DFT results

At the MEAM (force field) level, Co3Cr (space group No. 221) shows a speed of sound (longitudinal, polycrystalline) of 5.970 km/s, an aggregate shear-wave velocity V_S of 2.981 km/s and a Θ_D (elastic) of 446.7 K.
According to r²SCAN, NOTi10 (space group No. 2) (uniaxially strained by +2% along [001]) has a longest Ti–X distance (X = first-shell neighbor) of 2.113 Å and a mean lateral strain ε_lat of -0.594 %.
At the HSE06+D3 level, Br2C4F6Te (space group No. 15) (at a pressure of 6 GPa) shows a calculated direct band gap of 3.211 eV.
At the optPBE-vdW level, As5Ga5In2Sb2 (space group No. 160) (at a pressure of 1 GPa) shows a calculated energy gap of 0.00 eV.
According to HSE, ILaNiO6 (space group No. 149) has a ΔH_f of -1.59 eV atom⁻¹.
At the GGA-PBEsol level, Fe8P2Sb5As (space group Cm) (remark: doubtful) shows a V/N of 14.6 Å3/atom.
At the SevenNet-0 (machine-learned potential) level, Au3POSe3 (space group Cm) shows a ΔH_f of -0.27 eV atom⁻¹.
According to HISS, NiTa4 (space group No. 87) has a calculated energy gap of 0.00 eV.
At the PET-OMat-S (machine-learned potential) level, MoP2Ti (space group No. 194) shows a compression modulus of 166 GPa.
According to rev-vdW-DF2, NbPtS8Sn2 (space group No. 10) has a V/N of 21.6 Å3/atom.
According to r²SCAN, Ti5NbC3 (space group P31m) has a ΔH_f of -0.73 eV atom⁻¹.
According to GGA-PBEsol, Hf2Sn (space group No. 139) (+3% (001) biaxial strain, out-of-plane dimension fixed) has a calculated energy gap of 0.00 eV.